We ran G0W0@ωB97X-D3(BJ)//ωB97X-D3(BJ) on gaseous AsH(OiPr)2 (name: diisopropoxyarsine) and found that its ionization energy of occupied level 13, counted from the highest, degenerate levels grouped is 15.5 eV, its ionization energy of occupied level 14, counted from the highest, degenerate levels grouped is 15.9 eV, its ionization energy of occupied level 15, counted from the highest, degenerate levels grouped is 16.7 eV, its ionization energy of occupied level 16, counted from the highest, degenerate levels grouped is 18.7 eV and its ionization energy of occupied level 17, counted from the highest, degenerate levels grouped is 19.4 eV. When Zr on Al's site in MgAl2O4 spinel (Fd-3m) (in the growth that favours it most, with chemical potentials relative to the elements of -0.75 eV for Zr and -0.55 eV for Al) is calculated with r²SCAN with HSE06 band edges (remark: not checked against measurements), the charge-state +1 formation energy (EF at the VB maximum) is -3.06 eV, the charge-state 0 formation energy (EF at the VB maximum) is 2.74 eV, the charge-state -1 formation energy (EF at the VB maximum) is 9.42 eV, the charge-state -2 formation energy (EF at the VB maximum) is 16.75 eV and the ΔHf (EF = E_VBM + Eg/2) is 0.53 eV. When the etch step (*Ge)(*Si)(*SiH)Ge(OH) + H2O(g) + H2O(g) → (*Si)(*SiH)Ge(OH)2 + *GeH + H2O(g) (H2O breaking the Ge-Ge back bond, with a second H2O as the proton's relay) on H/Si0.5Ge0.5(100)-(2×1) at a coverage of one H on each dimer atom (at the Ge that starts bonded to O at 1.81, Si at 2.40, Si at 2.47 and Ge at 2.45 Å, whose 2.45 Å bond breaks, 1.22 nm² cell) is calculated with r²SCAN+rVV10 (remark: one random arrangement of the alloy), the zero-point energy correction to the barrier relative to the adsorbed reactant is -0.15 eV, the ΔE_ZPE of the transition state vs. separated reactants is 0.04 eV, the zero-point vibrational energy (ZPVE) correction to the coadsorption energy of the two unreacted molecules is 0.19 eV and the zero-point energy correction to the reaction energy from separated reactants to separated products is 0.01 eV. When an added F atom (bonded to 1 Al at 1.76 Å and 1 In at 2.34 Å with an angle of 121°; 0.7 Å into the amorphous InGaZnO4 from the interface) at an O vacancy with added H and F (charge +2; 0.6 Å into the amorphous InGaZnO4 from the interface) in a stack of amorphous Al2O3 film on amorphous InGaZnO4 is calculated with r²SCAN ΔSCF on HSE06 geometries (remark: atoms' shifts narrowly missed their lab check; one small model of the interface; includes a wider rearrangement of the stack; an unsure alignment), the XPS binding energy of F 1s from the valence-band edge of amorphous InGaZnO4, with single-line calibration to experiment is 684.40 eV. We ran r2SCAN meta-GGA on a hydrogen interstitial neighboring sodium replacing calcium (H_i–Na_Ca) in fluorite CaF2 (charge 0, C2v symmetry, atom: the defect's H, with 2 F, 1 Na and 1 Ca as neighbours) and found that its highest single-atom vibrational wavenumber with all other atoms frozen is 1564 cm-1, its single-atom vibrational frequency along the axis of intermediate stiffness with all other atoms frozen is 1510 cm-1 and its Einstein-oscillator wavenumber ν̃_E for one atom vibrating along its axis of smallest force constant in an otherwise rigid lattice is 1063 cm-1. When a single Mg adatom at an A step (with a square microfacet) of Mg(0001) is calculated with RPBE, the adsorption energy difference between the foot of the step and the terrace (step minus terrace, negative if the step is favored) is -0.684 eV. When an O atom (bonded to 4 Zn; 3.16 Å from the defect) at an O vacancy holding one H (charge -1; as H on metal; the missing O was bonded to 1 Ga and 3 Zn; nearest metals Ga at 1.6 Å, Zn at 1.8 Å, Zn at 2.1 Å, Zn at 2.7 Å and Ga at 3.2 Å) in amorphous oxide of Ga and Zn in the atomic ratio 1:5 is calculated with LAK on r²SCAN geometries (remark: such values missed their lab check; a learned potential made the glass; metals trap two of the electrons, and in HSE06 such forms are almost never as stable as charge +1), the C_Q(¹⁷O) is 4.49 MHz. We ran HSE06 hybrid DFT on a vacancy on the oxygen sublattice neighboring niobium replacing hafnium (V_O–Nb_Hf) in m-HfO2 (charge +2, spin 1/2, on the O site with 3 Hf at a mean 2.08 Å, about C1 symmetry, nucleus: Hf with 7 O at 2.04 to 2.27 Å, 3.42 Å from the atom with the most spin) and found that its Voronoi atomic spin population ρ is 0.003 electrons and its d-projected spin magnetization within the atom's PAW sphere is 0.002 electrons. We ran r²SCAN-D4/SMD//B3LYP-D4 on the aqueous-phase reaction of Si(OH)F2-OH with H3PO4 and H3O⁺ that breaks the Si–O bond (3 further explicit waters, etchant at 1 mol/L, its parts already together, associative path) (remark: this method missed its lab check; the change with temperature is unreliable) and found that its lg(k/s⁻¹) per bond from Eyring theory at 80 °C and c(preassociated etchant) = 1 mol/L is 4.7 and its lg(k/s⁻¹) per bond from Eyring theory at 160 °C and c(preassociated etchant) = 1 mol/L is 4.4. We ran r²SCAN+rVV10//rev-vdW-DF2 on SiHI2 adsorbed on Si-terminated PtSi(011) (b < a < c) precovered with 6.3 Cl nm⁻² (1.58 nm² cell) (remark: the same calculation in rev-vdW-DF2 missed its lab check on clean surfaces) and found that its E_f [HI(g)/SiH4(g)/H2(g) reference] is -1.45 eV and its ΔE_ads relative to the clean surface (positive = weaker adsorption) is 1.41 eV. We ran rev-vdW-DF2 on subsurface interstitial O under the W(110) surface (the most weakly bound atom of an adsorbed layer of 5.3 O atoms/nm² (3 per cell), with the others left on the surface, most stable site 2.15 to 4.3 Å deep) (remark: not fully relaxed) and found that its Δr_max of the host atoms (due to all O in the cell) is 0.33 Å and its E_strain of the host lattice (whole cell, due to all O atoms) is 1.88 eV. We ran harmonic transition-state theory on optB88-vdW//rev-vdW-DF2 on the reaction Hf(MeCp)(NH2)* → Hf(NH2)* + (MeCp)* on Hf/N-terminated HfN(100) (remark: the same calculation in rev-vdW-DF2 missed its lab check on barriers) and found that its lg(k_fwd/s⁻¹) at 200 °C is -5.9, its lg(k_fwd/s⁻¹) at 300 °C is -2.6, its lg(k_fwd/s⁻¹) at 400 °C is -0.2 and its log10 kb (s⁻¹ per site, unit coverages) at 300 °C is 7.6. When fluorine replacing oxygen neighboring calcium replacing lanthanum (F_O–Ca_La) in rhombohedral LaAlO3 (R-3c) (charge 0, atom: O with 2 Al at 1.88 to 1.89 Å, 1 Ca at 2.52 Å and 3 La at 2.56 to 2.78 Å, 2.5 Å from the defect) is calculated with r2SCAN meta-GGA, the ground-state q_Bader(O) is -1.57 e and the change in O Bader charge relative to the perfect crystal is -0.02 e. We ran rev-vdW-DF2 on adsorbed Si2H6 on Rh(111) bearing 1.3 preadsorbed 1,1,1,5,5,5-hexafluoroacetylacetonate (hfac) groups per nm² (1.57 nm² cell, hfac: hexafluoroacetylacetonate) (remark: it may split as it lands) and found that its q_Bader(ads) is 0.03 e, its adsorption-induced work function shift Δφ is 0.00 eV and its wavenumber of the stiffest harmonic adsorbate mode is 2168 cm-1. We ran PBEsol on r²SCAN geometries on K substituted at the W position in non-crystalline Ta40W35Si25 (mean over sites) (remark: not checked against measurements; a learned potential made the glass; only 2 sites gave a value) and found that its substitution energy relative to bulk K and bulk W is 5.49 eV. We ran HSE06-D3(BJ)//r²SCAN+rVV10 on the reaction SnH4(g) → SnH3* + H* (dissociative adsorption; SnH3 goes to the Sn atom and H to the Ge atom) at the two atoms of one dimer (bare Ge and bare Sn) on otherwise H-covered Ge(001)-2×1 (2.56 nm² cell) (remark: r2SCAN+rVV10 missed its lab check on barriers; the saddle covers only part of the step) and found that its forward reaction barrier from the adsorbed state is 0.24 eV and its relative energy of the transition state (zero = separated reactants) is -0.42 eV. We ran HISS + transition-state theory with r²SCAN prefactors on interstitial H in amorphous Sn-Zn oxide (Sn:Zn = 1:1) (155-atom sample no. 4) (remark: a learned potential made the glass; the activation energy is too high, to judge by measurements on In-Ga-Zn oxides) and found that its log10 D (cm²/s) at 100 °C, q = +1 is -19.8, its log10 D (cm²/s) at 200 °C, q = +1 is -15.8, its log10 D (cm²/s) at 300 °C, q = +1 is -13.3 and its log10 D (cm²/s) at 400 °C, q = +1 is -11.6. We ran r2SCAN meta-GGA on ZrN (Fm-3m) (under a constant hydrostatic pressure of 4 GPa, in shear on (110) along [1-10], other stresses relaxed, stress and strain counted from the hydrostatic state) (remark: past the first instability in r2SCAN) and found that its strain enthalpy ΔH at shear strain γ = 14% is 155.0 meV/atom, its strain enthalpy ΔH at shear strain γ = 17.5% is 228.0 meV/atom, its strain enthalpy ΔH at shear strain γ = 21% is 302.2 meV/atom and its strain enthalpy ΔH at shear strain γ = 24.5% is 374.7 meV/atom. We ran r²SCAN on r²SCAN+rVV10 geometries on intact adsorbed acetic acid on pristine (010) facet of β-phase Ga2O3 (coverage 0.73 per nm²) (remark: the surface is metastable, as it has a lower form; at best metastable, as a reacted form is lower; a bond of the surface opens) and found that its change in vacuum level on adsorption (after minus before) is -0.10 eV. When a Ga atom (bonded to 4 O at 1.85 to 1.88 Å) in amorphous oxide of In and Ga in the atomic ratio 1:5 (defect-free, quenched sample 3) is calculated with LAK on r²SCAN geometries (remark: such values missed their lab check; a learned potential made the glass), the quadrupole interaction constant C_Q of the ⁷¹Ga nucleus is -10.3 MHz. We ran binary-encounter-Bethe (BEB) theory on G0W0 levels//ωB97X-D3(BJ) on gaseous ZrCl3(hfac) (name: trichloro(hexafluoroacetylacetonato)zirconium) (remark: not checked against measurements) and found that its Maxwellian electron-impact ionization rate coefficient at Te = 2 eV is 3.5e-16 m³/s, its Maxwellian electron-impact ionization rate coefficient at Te = 3 eV is 3.7e-15 m³/s, its Maxwellian electron-impact ionization rate coefficient at Te = 5 eV is 2.9e-14 m³/s and its Maxwellian electron-impact ionization rate coefficient at Te = 10 eV is 1.7e-13 m³/s. When rhodium replacing hafnium (Rh_Hf) in ordered Hf0.5Zr0.5O2 (Pc) (polar orthorhombic phase, Hf and Zr in alternate (001) planes, charge 0, spin 1/2, about C1 symmetry, nucleus: Zr with 7 O at 2.06 to 2.29 Å, 3.62 Å from the atom with the most spin) is calculated with r²SCAN on HSE06 geometries (remark: hardly checked against measurements for such a metal; the isotropic part is numerically unsure by about 3 MHz; the isotropic part lacks core polarization; in a test radical the isotropic part was over 25% off the all-electron value), the ⁹¹Zr Fermi contact term A_iso is -12.6 MHz. When a suspended (101)-oriented film, 0.38 nm in thickness, of N1 W2 (I41/amd) (6 atomic layers, both faces W-terminated and cut 0.94 Å above the next N/W layer, 300 K, current along [1-1-1]) is calculated with PBEsol on rescaled r²SCAN geometries (remark: not checked against measurements), the width-normalised ballistic conductance for a chemical potential shift of -0.2 eV is 5.08 G₀/nm, the width-normalised ballistic conductance for a chemical potential shift of -0.1 eV is 4.96 G₀/nm, the width-normalised ballistic conductance for a chemical potential shift of +0.1 eV is 5.04 G₀/nm and the width-normalised ballistic conductance for a chemical potential shift of +0.2 eV is 4.93 G₀/nm. When Si–N bond cleavage by aqueous H2PO4⁻ in the silicon nitride cluster model Si(NHSiH3)(OH)2-NHSiH3 (3 further explicit waters, etchant at 1 mol/L, associative path) is calculated with PBE0-D3(BJ)/SMD//B3LYP-D4 (remark: this method missed its lab check; the change with temperature is unreliable; ωB97M-V's Si-N barriers are far below those from measured etch rates), the log10 of the per-bond transition state theory rate in s⁻¹ at 80 °C in 1 M etchant is 3.0 and the log10 of the per-bond transition state theory rate in s⁻¹ at 160 °C in 1 M etchant is 2.8.